GGA-PBE predicts that a substitutional In impurity at the Hg site (In_Hg) (site 1 of 4) in ordered Mg0.2Hg0.8S (space group Cm, no. 8) (1 in every 12 substituted) has a substitution energy of -0.72 eV.
MS2 gives a substitutional Ge impurity at the P site (Ge_P) (site 2 of 3) in Ga5InP3As3 (space group Pm, no. 6) (1 in every 6 substituted) (remark: doubtful: it includes the strain energy of another functional's geometry) a substitution energy of 1.53 eV.
DFT-LDA gives Ge substituting for Sb (site 1 of 2) in Ga3AsSb2 (space group P3m1) (under +3% of biaxial strain in the (0001) plane ({111} on the underlying cubic axes), 1 in 8) a substitution energy of 0.58 eV.
r²SCAN predicts that a substitutional Te impurity at the P site (Te_P) in AlYPAs (space group Pmm2, no. 25) (1 in every 8 substituted) has a substitution energy of 0.35 eV.
PET-MAD-S 1.6 (machine-learned potential) gives a substitutional In impurity at the Au site (In_Au) in AuSrSi3 (space group I4mm, no. 107) (1 in every 5 substituted) a substitution energy of 1.67 eV.
revPBE predicts that a substitutional Pb impurity at the In site (Pb_In) (site 3 of 3) in ordered In1.5Ga0.5O3 (space group R3, no. 146) (1 in every 12 substituted) (remark: doubtful: it includes the strain energy of another functional's geometry) has a substitution energy of 1.97 eV.
r²SCAN predicts that a substitutional S impurity at the Se site (S_Se) in Mo3KSe3 (space group P63/m, no. 176) (1 in every 12 substituted) has a substitution energy of -0.26 eV.
r²SCAN+rVV10 predicts that Bi substituting for Te (site 2 of 4) in WMo3Se4Te4 (space group P3m1) (1 in 12) (remark: doubtful: it includes the strain energy of another functional's geometry) has a substitution energy of 1.43 eV.
MACE-MPA-0 (machine-learned potential) predicts that Co substituting for Cr in CuCr2S4 (space group I41/amd) (1 in 8) has a substitution energy of 1.11 eV.
DFT-LDA predicts that Sb substituting for Ge (7-fold site) in Pt5NiGe3Si (space group Amm2) (1 in 9) (remark: doubtful: it includes the strain energy of another functional's geometry) has a substitution energy of 0.70 eV.
AM05 gives Se substituting for As (next to 1 Al and 3 Ga) in Ga2AlAs3 (space group Cm) (under -1% of biaxial strain in the (001) plane, 1 in 15) (remark: doubtful: it includes the strain energy of another functional's geometry) a substitution energy of 0.45 eV.
GGA-PBEsol gives Zn substituting for Al (site 2 of 4) in AgAl (space group Pm) (1 in 16) a substitution energy of 0.07 eV.
GGA-PBEsol gives Bi substituting for Ge (site 2 of 2) in HfZrGe2O8 (space group I-4) (1 in 4) a substitution energy of 3.70 eV.
GGA-PBEsol predicts that F substituting for O in RuO2 (space group P42/mnm) (1 in 16) has a substitution energy of -0.33 eV.
MACE-MPA-0 (machine-learned potential) predicts that a substitutional Si impurity at the Ga site (Si_Ga) (site 2 of 2) in Ga2In2As3Sb (space group R3m, no. 160) (1 in every 8 substituted) has a substitution energy of 1.08 eV.
GGA-PBE gives a substitutional Cl impurity at the C site (Cl_C) in 2H-carborundum (1 in every 18 substituted) (remark: doubtful: it includes the strain energy of another functional's geometry) a substitution energy of 6.64 eV.
r²SCAN gives a substitutional Se impurity at the As site (Se_As) in pyrite-type silicon diarsenide (space group Pa-3, no. 205) (1 in every 16 substituted) (remark: doubtful: it includes the strain energy of another functional's geometry) a substitution energy of 0.03 eV.
PET-OMAD-S (machine-learned potential) predicts that a substitutional Sn impurity at the In site (Sn_In) in CuPt-ordered In0.5Ga0.5Sb (1 in every 7 substituted) has a substitution energy of 0.18 eV.
PET-OMAD-S (machine-learned potential) gives Se substituting for As in marcasite-type RuAs2 (space group Pnnm) (1 in 16) a substitution energy of 0.02 eV.
PBE+D3(BJ) gives a substitutional Ag impurity at the Sn site (Ag_Sn) (site 2 of 2) in Sn3Cd3Cu2O8 (space group C2, no. 5) (1 in every 6 substituted) (remark: doubtful: it includes the strain energy of another functional's geometry) a substitution energy of 1.37 eV.
SevenNet-0 (machine-learned potential) predicts that a substitutional Cd impurity at the Ga site (Cd_Ga) in luzonite-type In0.25Ga0.75As (1 in every 12 substituted) has a substitution energy of 0.46 eV.
MACE-MPA-0 (machine-learned potential) predicts that a substitutional Sn impurity at the Ga site (Sn_Ga) (site 2 of 3) in Nb3Ga3N8 (space group Pm, no. 6) (1 in every 6 substituted) has a substitution energy of 1.23 eV.
PET-OMat-S (machine-learned potential) gives a substitutional Sb impurity at the Ge site (Sb_Ge) (next to 4 Ge) in ordered Sn0.25Ge0.75 (space group R3m, no. 160) (biaxially strained by +0.5% in the (0001) plane ({111} in cubic notation), substituted fraction 1/21) a substitution energy of 0.39 eV.
PBE+D3(BJ) gives a substitutional Sn impurity at the Ga site (Sn_Ga) in ordered In0.5Ga0.5P (space group Pmn21, no. 31) (-2.25% biaxial strain in the (001) plane, 1/8 doping) (remark: doubtful: it includes the strain energy of another functional's geometry) a substitution energy of 1.84 eV.